harmonic transition-state theory on optB88-vdW//rev-vdW-DF2 run on the reaction Si2H6* + Cl* → SiH3SiH2* + HCl* on Si-terminated NiSi2(111) (remark: the same calculation in rev-vdW-DF2 missed its lab check on barriers) finished: log₁₀(k_1/s⁻¹), forward step, per site with θ = 1 for each adsorbed reactant, T = 200 °C = -2.7, log₁₀(k_1/s⁻¹), forward step, per site with θ = 1 for each adsorbed reactant, T = 300 °C = -0.1, log₁₀(k_1/s⁻¹), forward step, per site with θ = 1 for each adsorbed reactant, T = 400 °C = 1.8, log10 k_b (s⁻¹ per site, unit coverages) at 300 °C = 5.1
harmonic transition-state theory on RPBE//rev-vdW-DF2 run on elementary reaction Al(N(CH3)2)3(ad) → Al(N(CH3)2)2(ad) + N(CH3)2(ad) on IrAl(110) (Al/Ir-terminated) finished: decadic logarithm of the forward rate coefficient in s⁻¹ at 200 °C = 1.9, decadic logarithm of the forward rate coefficient in s⁻¹ at 300 °C = 3.7, decadic logarithm of the forward rate coefficient in s⁻¹ at 400 °C = 5.0, log10 k_b (s⁻¹ per site, unit coverages) at 300 °C = 4.1, log10 of the fraction of gas-phase collisions with the surface that lead to reaction at 300 °C = -6.4
harmonic transition-state theory on r2SCAN+rVV10//rev-vdW-DF2 run on MoO(CH3)Cl2* → Mo(CH3)Cl2* + O* on Mo(110) (remark: the same calculation in rev-vdW-DF2 missed its lab check on barriers; a bond is so stretched that an adsorbate may be little more than its pieces; an earlier saddle may be higher; further bonds break past the saddle) finished: decadic logarithm of the forward rate coefficient in s⁻¹ at 200 °C = 12.9, decadic logarithm of the forward rate coefficient in s⁻¹ at 300 °C = 12.9, decadic logarithm of the forward rate coefficient in s⁻¹ at 400 °C = 13.0
harmonic transition-state theory on rev-vdW-DF2 run on reaction Ir(MeCp)(cod)* → Ir(cyclo[CCH2CH2CHCHCH2CH2CH])(MeCp)* + H* on Ir(111) precovered with 5.6 NH per nm², 1.61 nm² cell, cod: 1,5-cyclooctadiene (remark: this method missed its lab check on clean surfaces' barriers; the layer has a lower arrangement that the search missed; the search may have missed a lower arrangement of the layer; may be too fast, as any rise to the separated fragments isn't counted) finished: decadic logarithm of the forward rate coefficient in s⁻¹ at 200 °C = 2.5, decadic logarithm of the forward rate coefficient in s⁻¹ at 300 °C = 4.4, decadic logarithm of the forward rate coefficient in s⁻¹ at 400 °C = 5.7
harmonic transition-state theory on r2SCAN+rVV10//rev-vdW-DF2 run on reaction Si2Cl6* → 2 SiCl3* on Si-terminated C54-TiSi2(111) (remark: the same calculation in rev-vdW-DF2 missed its lab check on barriers; only an estimate, as no saddle converged) finished: decadic logarithm of the forward rate coefficient in s⁻¹ at 200 °C = 0.9, decadic logarithm of the forward rate coefficient in s⁻¹ at 300 °C = 3.1, decadic logarithm of the forward rate coefficient in s⁻¹ at 400 °C = 4.6, log10 k_b (s⁻¹ per site, unit coverages) at 300 °C = -6.9, log10 of the fraction of gas-phase collisions with the surface that lead to reaction at 300 °C = -10.0
harmonic transition-state theory on optB88-vdW//rev-vdW-DF2 run on surface dissociation step CH3I* + * → CH3* + I* on N/Ti-terminated TiN(100) (remark: the same calculation in rev-vdW-DF2 missed its lab check on barriers) finished: decadic logarithm of the forward rate coefficient in s⁻¹ at 200 °C = 10.7, decadic logarithm of the forward rate coefficient in s⁻¹ at 300 °C = 11.0, decadic logarithm of the forward rate coefficient in s⁻¹ at 400 °C = 11.3, log10 k_b (s⁻¹ per site, unit coverages) at 300 °C = -2.3, log10 of the fraction of gas-phase collisions with the surface that lead to reaction at 300 °C = 0.0
harmonic transition-state theory on r2SCAN+rVV10//rev-vdW-DF2 run on surface step RuF* + H* → Ru* + HF* on a Ru(0001) surface (remark: the same calculation in rev-vdW-DF2 missed its lab check on barriers; the saddle is only one stage's, and another may be higher; DFT didn't follow the whole path) finished: log₁₀(k_1/s⁻¹), forward step, per site with θ = 1 for each adsorbed reactant, T = 200 °C = -3.9, log₁₀(k_1/s⁻¹), forward step, per site with θ = 1 for each adsorbed reactant, T = 300 °C = -0.8, log₁₀(k_1/s⁻¹), forward step, per site with θ = 1 for each adsorbed reactant, T = 400 °C = 1.4, log10 k_b (s⁻¹ per site, unit coverages) at 300 °C = 12.5
harmonic transition-state theory on RPBE//rev-vdW-DF2 run on RhF6* → RhF5* + F* step on the Si-terminated RhSi(011) slab (MnP prototype, axes b < a < c) (remark: it probably has a faster way to split) finished: decadic logarithm of the forward rate coefficient in s⁻¹ at 200 °C = 10.3, decadic logarithm of the forward rate coefficient in s⁻¹ at 300 °C = 10.7, decadic logarithm of the forward rate coefficient in s⁻¹ at 400 °C = 11.1, log10 k_b (s⁻¹ per site, unit coverages) at 300 °C = -10.0, log10 of the fraction of gas-phase collisions with the surface that lead to reaction at 300 °C = 0.0
harmonic transition-state theory on RPBE//rev-vdW-DF2 run on reaction Al(EtCp)I* → AlI* + (EtCp)* on Al/Ni-terminated NiAl(110) finished: decadic logarithm of the forward rate coefficient in s⁻¹ at 200 °C = 4.9, decadic logarithm of the forward rate coefficient in s⁻¹ at 300 °C = 6.2, decadic logarithm of the forward rate coefficient in s⁻¹ at 400 °C = 7.1, log10 k_b (s⁻¹ per site, unit coverages) at 300 °C = 10.3
harmonic transition-state theory on r2SCAN+rVV10//rev-vdW-DF2 run on reaction SiH4* → SiH3* + H* on Si-terminated CoSi2(111) precovered with 3.6 CO per nm², 1.12 nm² cell (remark: the same calculation in rev-vdW-DF2 missed its lab check on clean surfaces' barriers) finished: decadic logarithm of the forward rate coefficient in s⁻¹ at 200 °C = 5.9, decadic logarithm of the forward rate coefficient in s⁻¹ at 300 °C = 6.9, decadic logarithm of the forward rate coefficient in s⁻¹ at 400 °C = 7.6, log10 k_b (s⁻¹ per site, unit coverages) at 300 °C = 2.7, log₁₀ of the reaction probability per gas-surface collision at 300 °C, without blocking by the layer = -4.9
harmonic transition-state theory on optB88-vdW//rev-vdW-DF2 run on the reaction CH3C(C)CH* → CH3CC* + CH* on Al-terminated γ-TiAl(110) (remark: the same calculation in rev-vdW-DF2 missed its lab check on barriers) finished: decadic logarithm of the forward rate coefficient in s⁻¹ at 200 °C = 7.5, decadic logarithm of the forward rate coefficient in s⁻¹ at 300 °C = 8.4, decadic logarithm of the forward rate coefficient in s⁻¹ at 400 °C = 9.0, log10 k_b (s⁻¹ per site, unit coverages) at 300 °C = 4.3
harmonic transition-state theory on optB88-vdW//rev-vdW-DF2 run on H2(ads) + I(ads) → HI(ads) + H(ads) on Si-terminated tetragonal MoSi2(112) (remark: the same calculation in rev-vdW-DF2 missed its lab check on barriers) finished: log₁₀(k_1/s⁻¹), forward step, per site with θ = 1 for each adsorbed reactant, T = 200 °C = 0.4, log₁₀(k_1/s⁻¹), forward step, per site with θ = 1 for each adsorbed reactant, T = 300 °C = 1.9, log₁₀(k_1/s⁻¹), forward step, per site with θ = 1 for each adsorbed reactant, T = 400 °C = 3.0, log10 k_b (s⁻¹ per site, unit coverages) at 300 °C = 11.5